DFT results

Q: What does r2SCAN+rVV10, against HSE06's band edges give for Cu on Mg's site in Mg2CdSeS2 in Cmc21?
A: The depth of the deepest Cu level is 1.59 eV, the E_C − E_D is 2.99 eV and the E_A − E_V for Cu is 1.59 eV.

Task: estimate the r2SCAN+rVV10, against HSE06's band edges result for Cu on Mg's site in Mg3CdSe4 in P-43m.
Answer: depth of the deepest Cu level 1.40 eV, E_C − E_D 2.61 eV and E_A − E_V for Cu 1.40 eV